DFT results

Gd3Ir in Pnma, No. 62 by r2SCAN -> formation energy from the elements -0.5 eV atom⁻¹